DFT results

Crystal, Symmetry, Method, Formation enthalpy [eV atom⁻¹]
Sc6Co2In, Immm, r²SCAN, -0.28